Computed values

hydroxylated rutile SnO$_2$(110) with 4.7 terminal OH and 4.7 bridging OH per nm², reaction O-Sn(NMe2)3* + O → O-SnO(NMe2)2* + NMe2 (ligand's substitution by a radical; following O-H* + Sn(NMe2)4 → O-Sn(NMe2)3* + HNMe2; the grafted Sn is bonded to one O and one OH of the surface), A = 1.29 nm² per surface cell by r2SCAN+rVV10 (remark: sensitive to the slab's thickness; the starting surface has a lower form) → Sn–O distance for the bond formed in the reaction, in the product 1.90 Å
monoclinic HfO$_2$($\bar{1}$11), hydroxylated with 2.3 nm⁻² terminal OH, 2.3 nm⁻² bridging OH and 2.3 nm⁻² H$_2$O, reaction O-H* + Sn(NMe2)4 → O-Sn(NMe2)3* + HNMe2 (first ligand exchange), A = 1.31 nm² per surface cell by r2SCAN+rVV10 → Sn–O distance for the bond formed in the reaction, in the product 1.98 Å
a-InGaZnO$_4$ at a surface coverage of 6.9 OH/nm², reaction O-H* + SnBr4 → O-SnBr3* + HBr (first ligand exchange), in-plane supercell area of 1.16 nm² by r2SCAN+rVV10 (remark: one patch of a glass that a learned potential made; other bonds change too) → final length of the Sn-O bond formed in the reaction 2.08 Å
hydroxylated α-Al2O3(0001), with 15.3 bridging OH per nm², reaction O-H* + SnCl4 → O-SnCl3* + HCl (first ligand exchange), 1.37 nm² cell by r2SCAN+rVV10 → final length of the Sn-O bond formed in the reaction 2.00 Å